DFT results

1. CaSn2Se3 (Immm, orthorhombic): SCAN cell volume per atom 27 Å3/atom
2. Ag2CdHg3Ga2S8 (P1, triclinic), at 8 GPa: PET-OMAD-S (machine-learned potential) cell volume per atom 20 Å3/atom
3. YLuH2O2S2 (Pm, monoclinic), -1.2% biaxial strain in the (001) plane: PBEsol cell volume per atom 14 Å3/atom
4. TaCd12 (Im-3, cubic): r2SCAN cell volume per atom 22 Å3/atom
5. Y4RuNi3 (I4/mmm, tetragonal), +0.75% biaxial strain in the (001) plane: SevenNet-0 (machine-learned potential) cell volume per atom 20 Å3/atom
6. Pb3Zn3Se5Te (P3m1, trigonal): HSE06 cell volume per atom 31 Å3/atom
7. TaPd6Sb (P4/mmm): HSE06 cell volume per atom 16 Å3/atom
8. TaNb2Ni2Al7 (Cm, monoclinic), +2% biaxial strain in the (100) plane: r2SCAN cell volume per atom 15 Å3/atom
9. V4O5 (I4/m, tetragonal): PBEsol (remark: doubtful) cell volume per atom 9 Å3/atom
10. Pd3Si (Pm-3m, cubic): SG4 cell volume per atom 14 Å3/atom
11. CrV3 (P4/nmm, tetragonal): r2SCAN cell volume per atom 13 Å3/atom
12. NiIn4Ag (P4/mmm), +1% biaxial strain in the (001) plane: PBEsol cell volume per atom 20 Å3/atom